First-principles data

We ran AM05 on Au replacing Cu in stannite-type Cu2CdGeTe4 (1 of 8 replaced) (remark: doubtful: it includes the strain energy of another functional's geometry) and found that its substitution energy is 0.22 eV.
When Fe replacing Si (site 1 of 2) in keatite (silica) (1 of 12 replaced) is calculated with r²SCAN+rVV10 (remark: doubtful: it relaxed to a cell whose proportions differ from the given one's by over 8%), the substitution energy is 6.49 eV.
We ran HSE06 on W replacing Ta in TaPd in P4/nmm, No. 129 (1 of 16 replaced) and found that its substitution energy is 1.44 eV.
When Se replacing Te (next to 2 Bi, 3 In and 1 Sb) in In2BiSbTe4 in P2/m, No. 10 (1 of 16 replaced) is calculated with HSE06 (remark: doubtful: it includes the strain energy of another functional's geometry), the substitution energy is -0.18 eV.